With PBEsol on HSE06 geometries, we obtain for interstitial Fe in zinc-blende GaAs in F-43m (charge +2, spin 2, about C3v symmetry, nucleus: As with 1 Fe at 2.48 Å and 4 Ga at 2.51 to 2.55 Å, 2.48 Å from the atom with the most spin, mean of 3 alike) an arsenic-75 quadrupolar coupling constant C_Q of -20.5 MHz and an atomic spin population (Voronoi partitioning) of 0.121 electrons.